HSE06 predicts that albite (NaAlSi3O8) has an electronic permittivity of 2.31, a refractive index of 1.52, a birefringence of 0.011, a reflectance below the gap of 0.043 and an electronic polarisability of 12.0 Å³ per formula unit. Experiment gives it a refractive index of 1.53 (albite, at 589 nm, single listed index) and a size of the birefringence of 0.008 (albite).
r2SCAN+U and HSE06 predicts that NiTiO3 [R3c] has a static dielectric constant of 22. In the lab, NiTiO3 (R-3) shows a static permittivity of 18 (ceramic).
r2SCAN predicts that layered perovskite distrontium ruthenate has a percent change of axes for 1 percent of volume (a) of 0.31 and a percent change of axes for 1 percent of volume (c) of 0.39.
r2SCAN+rVV10 and r2SCAN predicts that Hg2GeSe4 [I-4] (remark: signs depend on the cell's orientation) has a piezoelectric strain coefficient (d14) of 17.9 pC/N, a piezoelectric strain coefficient (d15) of -0.9 pC/N, a piezoelectric strain coefficient (d31) of -5.8 pC/N and a piezoelectric strain coefficient (d36) of 10.8 pC/N.
PBEsol gives Co4Pt5 [I4/mmm] a resistivity at 300 K (a) of 8.4 μΩ cm and a resistivity at 300 K (c) of 6.3 μΩ cm.
HSE06+SOC gives conduction electrons in PtSeS [P3m1] a highest power factor over relaxation time (300 K) of 44 ×10¹⁰ W/(m K² s), a highest power factor over relaxation time (600 K) of 120 ×10¹⁰ W/(m K² s) and a highest power factor over relaxation time (900 K) of 180 ×10¹⁰ W/(m K² s).
r2SCAN gives bismuth titanate [Pc] a strongest infrared line of 242 cm-1, a strongest infrared line's intensity of 3999 km/mol, a total infrared intensity of 30360 km/mol and a highest polar longitudinal frequency of 864 cm-1.
HSE06 gives CoMnO3 [R-3] an electronic permittivity of 6.80, a refractive index of 2.61, a birefringence of 0.257, a reflectance below the gap of 0.199 and an electronic polarisability of 7.63 Å³ per formula unit.